First-principles data

NH2 adsorbed on bare CoSi2(111), ending in a Si-Co-Si trilayer, coverage 0.91 per nm², intact | RPBE | shortest interfacial N-Si bond, adsorbate N to substrate Si: 1.80 Å
SiH<sub>2</sub>N(CH<sub>3</sub>)<sub>2</sub>/NiSi(111) with mixed Ni/Si termination | rev-vdW-DF2 | nearest-neighbour N_ads–Si_surf distance: 1.95 Å | nearest-neighbour Si_ads–Ni_surf distance: 2.24 Å | nearest-neighbour distance from adsorbate Si to surface Si: 2.75 Å | C-N bond length of the adsorbed species: 1.49 Å | N-Si bond length of the adsorbed species: 1.91 Å | Si-H bond length of the adsorbed species: 1.50 Å
SiCl<sub>2</sub>N(CH<sub>3</sub>)<sub>2</sub> on the Si-terminated (021) facet of TiSi<sub>2</sub> in the C49 structure (axis convention a < c < b) | rev-vdW-DF2 | nearest-neighbour N_ads–Si_surf distance: 1.97 Å | nearest-neighbour Si_ads–Ti_surf distance: 2.61 Å | nearest-neighbour distance from adsorbate Si to surface Si: 2.82 Å | C-N bond length of the adsorbed species: 1.49 Å | N-Si bond length of the adsorbed species: 1.93 Å | d<sub>max</sub>(Si-Cl) within the adsorbate: 2.16 Å